Simulation summary

At the DFT (r2SCAN) level, the Hf3Sb/amorphous SiO2 interface (remark: a learned potential made the glass) shows an effective work function of 4.02 eV, a work function of the parted electrode of 3.85 eV and a unrelaxed work of separation of 1.28 J/m².
According to r²SCAN+rVV10, Y2O3(110) grown on cubic HfO2(110) has a work of separation of 3.32 J/m², a shortest distance across of 2.08 Å and an interface dipole of -1.29 eV.
According to r²SCAN+rVV10, SrZnO2(001) grown on cubic C(111) has a shortest distance across of 1.38 Å.
At the DFT (r2SCAN) level, Y on ZnS(110) shows an interface energy of -4.98 J/m².
At the r²SCAN+rVV10 with HSE06 band edges level, monolayer HfS2 stacked on monolayer SnSe2 (remark: this method failed a lab check: barrier for holes) shows a hole barrier from the lower sheet into the upper of 0.358 eV.
At the r²SCAN+rVV10 level, TiAl(101) on Ti2N(110) (anti-rutile structure) shows a work of separation of 3.04 J/m², a work of adhesion (at most twice the metal's surface energy) of 3.04 J/m², a contact angle of 61.1 degrees and a spacing of 1.85 Å.
At the r²SCAN+rVV10 with HSE06 band edges level, SrTiO3(110) on Ag2GeO3(001) shows a valence offset (film less substrate) of 0.0773 eV and a conduction offset (film less substrate) of 2.17 eV.
According to r²SCAN+rVV10, PbS(100) grown on Ga4GeO8(001) has a work of separation of 0.671 J/m², a shortest distance across of 2.32 Å and an interface dipole of -1.30 eV.
At the r²SCAN+rVV10 with HSE06 band edges level, InGaO3(0001) on ScAlN2(100) [wurtzite (11-20)] shows a valence offset (film less substrate) of -1.55 eV and a conduction offset (film less substrate) of -2.47 eV.
According to r²SCAN+rVV10 with HSE06 band edges, HfN(100) on top of Ag2SiO3(001) (remark: this method failed a lab check: a barrier's change between two metals on one substrate) has an electron barrier of 0.252 eV and a hole barrier of 1.77 eV.
At the r²SCAN+rVV10 level, Fm-3m PbSe(100) on R-3m BaSiF6(10-10) shows a work of separation of 0.236 J/m², a shortest distance across of 2.91 Å and an interface dipole of -0.0173 eV.
According to r²SCAN+rVV10 with HSE06 band edges, F-43m GaN(110) on Pnma SrHfO3(001) has a valence offset (film less substrate) of 1.69 eV and a conduction offset (film less substrate) of -1.05 eV.
At the r²SCAN+rVV10 with HSE06 band edges level, hexagonal MoS2(0001) on BaHBr(001) shows a valence offset (film less substrate) of 0.435 eV and a conduction offset (film less substrate) of -2.20 eV.
At the r²SCAN+rVV10 with HSE06 band edges level, GeS(100) on La2SiO5(010) shows a valence offset (film less substrate) of 2.30 eV and a conduction offset (film less substrate) of -2.25 eV.
According to a dielectric-dependent hybrid+SOC, β-In0.25Ga1.75O3/β-Al1.25Ga0.75O3 on β-Ga2O3(010) has an electron barrier from the first layer into the second of 1.49 eV, a calculated first layer's gap of 4.85 eV and a calculated second layer's gap of 6.37 eV.
At the r²SCAN+rVV10 level, HfN(100) grown on HfSiO4(110) shows a shortest distance across of 2.13 Å and an interface dipole of -1.22 eV.
At the DFT (r2SCAN) level, amorphous Hf0.8Zr0.2O2 on 4H-SiC (remark: a learned potential made the glass) shows an insulator density of 8.29 g/cm³ and an insulator's optical permittivity of 4.25.
As measured, the interface of MoTe2 with CdS has a valence band offset of 0.9 eV (MoTe2's edge is the higher, CdS(0001) film on MoTe2(0001), photoemission). At the r²SCAN+rVV10 with HSE06 band edges level, hexagonal MoTe2(0001) on hexagonal CdS(10-10) shows a valence offset (film less substrate) of 1.18 eV and a conduction offset (film less substrate) of 0.200 eV.
According to r²SCAN+rVV10, Pm-3m PaIr3(110) on Cc Cu2GeSe3(010) (remark: this method failed a lab check: work of separation) has a work of separation of 2.92 J/m².
Measurements on OSr (Fm-3m) find a formation enthalpy of -141 kcal/mol (rock salt). According to DFT (r2SCAN), B1 OSr has an energy of formation of -3.0 eV/atom.
At the r²SCAN+rVV10 level, Na2Te(110) grown on Cu2O(110), lattice match 2 shows a work of separation of 0.993 J/m², a shortest distance across of 2.28 Å and an interface dipole of -1.44 eV.
According to r²SCAN+rVV10, Fm-3m Ag(111) on P63/mcm Y5Si3(0001) has a work of separation of 1.89 J/m², a shortest distance across of 2.67 Å and a contact potential of 2.17 eV.
According to r²SCAN+rVV10, MgB7(001) grown on InAs(110), lattice match 2 has a work of separation of 1.82 J/m², a shortest distance across of 2.05 Å and an interface dipole of -0.160 eV.
At the r²SCAN+rVV10 with HSE06 band edges level, NbGa3(101) on top of B(11-20) (remark: this method failed a lab check: a barrier's change between two metals on one substrate) shows an electron barrier of 1.81 eV and a hole barrier of 0.248 eV.